Calculated properties

We ran LDA on a nanosheet of PbCuO2 (space group P4mm) (2 layers) and found that its DOS near EF (about ±0.2 eV) is 0.256 states/eV per atom.

We ran r²SCAN on Ga3ScO6 (space group R3) and found that its Sc2O3–Ga2O3 mixing energy (R-3c endmembers as reference) is 25.05 meV atom⁻¹.

When a nanosheet of CdI2-type PtSe2 (1 layer) is calculated with GGA-PBE, the electron affinity (EA) is 4.3 eV.

When a neutral Zn vacancy (site 1 of 3) in Zn2MgO3 (space group Pmm2) (24-atom cell) is calculated with r²SCAN, the total spin moment ms of the cell is 2 μ_B and the maximum spin magnetic moment on a single atom is 0.385 μ_B.